## Na₄PtSc₃O₈ (space group C2/m)
r²SCAN results
average electron effective mass: 2.70 m_0

## Y₃Pd₁₂Sn (space group P4/mmm)
r²SCAN results
E_f: -0.78 eV/atom